Computed values

Calculations on MgMn$_{6}$Al$_{2}$GaAs$_{3}$ (No. 187) with PET-OMat-S (machine-learned potential) yield a bulk modulus K of 112 GPa.
With MACE-MPA-0 (machine-learned potential), we obtain for cesium strontium chloride (No. 63) a bulk modulus K of 17 GPa.